GaAl2W6C3 (space group Cm); r²SCAN; mean distance from Ga to its 12 nearest neighbours: 2.847 Å; mean distance from Al to its 12 nearest neighbours: 2.848 Å
V3Zn6AlGa2 (space group C2/m); r²SCAN; mean distance from Ga to its 12 nearest neighbours: 2.688 Å; mean distance from Al to its 12 nearest neighbours: 2.684 Å